DFT results

WZr3Se8 (No. 25) / rev-vdW-DF2 / density of states within about 0.4 eV of the Fermi level: 0.493 states/eV per atom
SrS, (001) film, about 12 Å thick, with Ba for the outermost Sr / DFT-PBEsol / ionization potential: 3.35 eV
GaAlPSb (No. 156), (11-20) surface plane, slab thickness = 8.2 Å / DFT-PBEsol / computed smallest direct gap: 1.240 eV
Sn2PtSSe5 (No. 8) / DFT-HSE06 / computed band gap: 1.61 eV
SnSi (No. 119) / PBE+SOC / density of states within about 0.2 eV of the Fermi level: 0.417 states/eV per atom / mean Fermi velocity: 12.18 10⁵ m/s
CrB-type calcium monosilicide, (001) surface plane, slab thickness = 5.8 Å / PET-OMat-S (machine-learned potential) / surface energy: 0.89 J/m2
CdZn5O6 (No. 146), point defect V_Zn⁰ (site 1 of 3), calculated in a cell of 24 atoms / DFT-PBEsol / mean outward shift of the defect site's first shell of neighbours: 0.247 Å / largest shift of a host atom: 0.506 Å
Ge2SSe, point defect V_S⁰ in a sheet, calculated in a cell of 36 atoms / DFT (LDA) (remark: doubtful) / ionization potential: 4.58 eV
InGaMgO4 (R3m), neutral In-on-Ga antisite, 28-atom cell / DFT (LDA) / computed widest gap near the Fermi level: 2.137 eV / computed gap between filled and empty levels: 2.137 eV
alpha-quartz BeF2 (P3121), (0001) surface, 10.4 Å film / DFT-PBEsol / electron affinity: 2.66 eV
SnSi2Ge3 (No. 156), (11-20) surface plane, hydrogen-terminated film, 4.1 Å thick / WC / computed band gap: 2.08 eV
Cd2TeSe (No. 115), point defect In_Cd, 1/16 substitution / r2SCAN+rVV10 (remark: doubtful) / substitution energy: 0.83 eV